According to MACE-MPA-0 (machine-learned potential), Ir₃Pd₃Ge₂Si in #38 (remark: without LO-TO splitting) has a maximum zone-center phonon frequency (no LO-TO splitting) of 382 cm⁻¹.
According to DFT-r2SCAN, CaZn3W4O16 in P2 has a mean atomic volume of 11.5 Å3/atom.
At the DFT-PBEsol level, Sn2CN4 in Aea2 (+2.4% uniaxial strain along [001], other dimensions held) shows a static dielectric constant ε0 of 11.9.
According to DFT-PBEsol, Ag4Ge2S2Te3Se in P1 has a density ρ of 5.847 g/cm3, an average nearest-neighbor distance of 2.436 Å, a cell parameter a of 6.761 Å, a cell length b of 7.243 Å, a cell length c of 7.322 Å and a Ge-site bond length averaged over the 4 nearest neighbours of 2.436 Å.
According to DFT-r2SCAN, ordered In₀.₅Ga₀.₅As₀.₅Sb₀.₅ in #25 (-1.5% uniaxial deformation along [100]) has a longest center-to-vertex distance in the Ga coordination polyhedron of 2.644 Å and a ⟨ε⊥⟩ of 0.373 %.
At the PBEsol+U level, ordered K₀.₅Na₀.₅Mg₀.₂₅Zn₀.₇₅P in #42 (+3% uniaxial deformation along [100]) shows a strain energy of 4.100 meV atom⁻¹ and a σ (uniaxial, tension positive) of 2.110 GPa.
At the DFT-PBEsol level, AgAuAl₂O₄ in #187 (+3% uniaxial deformation along [0001]) shows a minimum optical phonon frequency ω_min at the Γ point (imaginary modes negative) of 59.15 cm⁻¹, a mean κ_lat (T = 300 K) of 30.60 W m-1 K-1, an in-plane (⊥ c) lattice thermal conductivity at 300 K of 35.94 W m-1 K-1, a lattice contribution to the c-axis thermal conductivity at 300 K of 19.92 W m-1 K-1 and an isotopically pure lattice thermal conductivity κ_pure at 300 K, averaged over x, y and z of 30.79 W m-1 K-1.
According to DFT-r2SCAN, CrVO4-type aluminum orthophosphate has a minimum optical phonon frequency ω_min at the Γ point (imaginary modes negative) of 232.8 cm⁻¹, a mean κ_lat (T = 300 K) of 19.56 W m-1 K-1 and an isotopically pure lattice thermal conductivity κ_pure at 300 K, averaged over x, y and z of 19.59 W m-1 K-1.
At the r2SCAN+SOC level, WTi2VC4 in R3m (remark: doubtful: it includes the strain energy of another functional's geometry) shows a formation energy per atom of -0.65 eV per atom.
According to PBE0, MgAu2F8 in C2/m (-1.5% biaxial strain in the (001) plane) has a computed minimum vertical band gap of 4.563 eV.
According to DFT-r2SCAN, ordered In₀.₂₅Ga₀.₂₅Sc₀.₅N in #160 has a minimum optical phonon frequency ω_min at the Γ point (imaginary modes negative) of 72.72 cm⁻¹, an average ε∞ of 6.345 and a static refractive index n(0) averaged over directions of 2.519.
At the DFT-PBEsol level, LaHfNbO₆ in #163 shows a mean atomic volume of 14.1 Å3/atom.